Computed values

HSE predicts that Cs2ScTlCl6 (Fm-3m) (-0.8% biaxial strain in the (001) plane) has a computed band gap Eg of 4.47 eV.
Measurements on ZrSiO4 (amorphous) find a band gap of 6.0 eV. GW (G0W0 from LDA) predicts that ZrSiO₄ (zirconium silicate) (No. 65) has a computed band gap Eg of 3.39 eV.
GGA-PBEsol predicts that Sn₃Pb₂Si (No. 8) has a computed band gap Eg of 0.00 eV.
HSE06@PBE predicts that a freestanding sheet of SnPtS₄ has a computed band gap Eg of 2.10 eV.
HSE predicts that PbHgSSe (No. 160) has a computed band gap Eg of 1.00 eV.
RPBE gives TaWO4 (Cmmm) a computed band gap Eg of 0.00 eV.
LDA gives SnSi₃Ge₄ (No. 215) (biaxially strained by -0.75% in the (111) plane) a computed band gap Eg of 0.33 eV.
HSE predicts that InGaAl2As3Sb (P21) (at 6 GPa) has a computed band gap Eg of 1.61 eV.
GGA-PBEsol predicts that Ga₄N₂PAs (No. 6) (biaxially strained by +2.4% in the (010) plane) has a computed band gap Eg of 0.00 eV.
LDA (VWN) predicts that ZrVC₂ (No. 166) (-2.4% axial strain in the [112̄0] direction) has a computed band gap Eg of 0.00 eV.
GGA-PBE predicts that SrFeCO₂ (No. 123) (+0.75% axial strain in the [001] direction) has a computed band gap Eg of 0.00 eV.
As measured, TiO2 (TiO2(B)) has a band gap of 3.0 eV (n-type). r2SCAN+rVV10 gives TiO₂ (titanium dioxide) (No. 225) (using the ZrO₂ cell parameters) a computed band gap Eg of 1.26 eV.